Computed values

crystal & system & method & remark & result \\
\hline
AlN(10-10) with one NH2 adsorbed at each top-layer Al site and one H at each top-layer N site & Al atom (in AlClH2N; bonded to N and Cl, and to 2 N of the surface) of the adsorbed product of the step N-AlMeCl* + NH3 → N-AlCl(NH2)* + CH4 (earlier: AlMe2Cl monomer binds at N-H and loses Me as CH4), adsorption density 1.08 nm⁻² & r2SCAN+rVV10 & the product may have lower forms & r(Al-N) 1.81 Å; r(Al-Cl) 2.19 Å; minimum Al–N bond distance to the substrate 1.89 Å; distance from Al to the farthest surface N atom bonded to it 1.92 Å; vertical distance above the highest heavy atom of the adsorbate-free surface 0.1 Å \\
bare monoclinic HfO2(-111) & reaction Hf* + 4 CH3SH(g) → Hf vacancy holding 4 H + Hf(SCH3)4(g) at a top Hf atom (originally bonded to 6 O), 1.31 nm² cell & HSE06-D3(BJ)//r2SCAN+rVV10 & r2SCAN+rVV10 missed its lab check on which materials etch; the last uptake includes an O atom's return to its site & energy change of the overall reaction per etched atom 1.14 eV \\